When LaY2Al6 in P6/mmm, No. 191 is calculated with r²SCAN, the formation energy is -0.5 eV per atom. We ran r2SCAN+rVV10 on HfVSe4 in P2/m, No. 10 and found that its formation energy is -1.1 eV per atom. When Ca2Pt3AlGe4 in P-4m2, No. 115 is calculated with r²SCAN, the formation energy is -0.8 eV per atom. We ran r2SCAN+rVV10 on RaCuAs in P63/mmc, No. 194 and found that its formation energy is -0.8 eV per atom.